{"formula": "diamond cubic Si", "sg": "Fd-3m", "case": "Cd substituting for Si, 1 in 54", "xc": "DFT-LDA", "largest atomic spin magnetic moment [Bohr magnetons]": 0.000}
{"formula": "Bi2Si3O9", "sg": "P63/m, No. 176", "case": "substitutional rhenium impurity at the silicon site (ReSi), 1 in 6", "xc": "HSE06 hybrid DFT", "remark": "doubtful: two programs disagree under PBEsol", "largest atomic spin magnetic moment [Bohr magnetons]": 0.487}
{"formula": "nickel tungstate (0 1 0) surface", "sg": "P21/c, No. 14", "case": "4.7 Å film", "xc": "DFT (PBEsol)", "largest atomic spin magnetic moment [Bohr magnetons]": 1.504}
{"formula": "Rb2PtTe2", "sg": "C2/m, No. 12", "case": "substitutional lithium impurity at the platinum site (LiPt), 1 in 7", "xc": "r²SCAN+rVV10", "largest atomic spin magnetic moment [Bohr magnetons]": 0.080}
{"formula": "LiPrGe", "sg": "P-62m", "xc": "DFT-LDA", "largest atomic spin magnetic moment [Bohr magnetons]": 1.999}
{"formula": "Sn3Pt2S10", "sg": "P-3m1, No. 164", "case": "neutral native tin interstitial (Sn_i), 45-atom cell", "xc": "DFT-LDA", "largest atomic spin magnetic moment [Bohr magnetons]": 0.000}
{"formula": "zircon gadolinium vanadate", "xc": "PBEsol+U", "largest atomic spin magnetic moment [Bohr magnetons]": 6.847}
{"formula": "tristrontium dibismuthide", "sg": "R-3, No. 148", "case": "substitutional tellurium impurity at the bismuth site (TeBi), 16.7% Te", "xc": "DFT (PBEsol)", "largest atomic spin magnetic moment [Bohr magnetons]": 0.044}
{"formula": "Co3PtNi2 (1 1 0) surface", "sg": "C2/m, No. 12", "case": "9.7 Å film", "xc": "HSE12s", "remark": "doubtful: the run may have ended in a false, metastable or unconverged electronic or spin state", "largest atomic spin magnetic moment [Bohr magnetons]": 2.557}
{"formula": "SrGe2I6", "case": "neutral Ge-on-I antisite (next to 1 Ge and 2 Sr) in a sheet, 27-atom cell", "xc": "DFT (PBEsol)", "remark": "doubtful", "largest atomic spin magnetic moment [Bohr magnetons]": 0.443}
{"formula": "wurtzite MnTe", "sg": "P63mc", "case": "(11-20) surface, 6.6 Å film", "xc": "DFT (PBEsol)", "remark": "not the ground state", "largest atomic spin magnetic moment [Bohr magnetons]": 4.298}
{"formula": "PbFCl-type gadolinium oxychloride (1 0 0) surface", "case": "7.8 Å film", "xc": "HSE03", "largest atomic spin magnetic moment [Bohr magnetons]": 6.931}
{"formula": "HfVO4", "sg": "P2/c, No. 13", "xc": "HSE06 hybrid DFT", "largest atomic spin magnetic moment [Bohr magnetons]": 0.831}
{"formula": "sodium manganese trichloride (10-11) surface", "sg": "R-3, No. 148", "case": "16.2 Å film", "xc": "r²SCAN+rVV10", "remark": "doubtful: the result may have an error that comes from the set-up or the analysis", "largest atomic spin magnetic moment [Bohr magnetons]": 4.575}
{"formula": "Cs2IrOCl5", "sg": "Cmcm", "xc": "r2SCAN meta-GGA", "largest atomic spin magnetic moment [Bohr magnetons]": 0.840}
{"formula": "CsGdCdSe3", "sg": "Cmcm, No. 63", "xc": "MS0", "largest atomic spin magnetic moment [Bohr magnetons]": 6.841}